Calculated properties

Within r²SCAN+D3(BJ), a neutral O interstitial in CaCdI4 (space group C2/m) (36-atom cell) is found to have a largest displacement magnitude among host-lattice atoms of 0.885 Å. Cu3Au-type TiPt3 was studied in LDA, where its density of states N(E) averaged over approximately EF ± 0.4 eV equals 0.785 states/eV per atom.